PdAuCu$_{4}$Al$_{6}$ [#139] | vdW-DF3-opt2 (remark: doubtful: it includes the strain energy of another functional's geometry) | mixing energy relative to PdCu$_{2}$Al$_{3}$ and AuCu$_{2}$Al$_{3}$ in the P4/mmm structure 6.766 meV atom⁻¹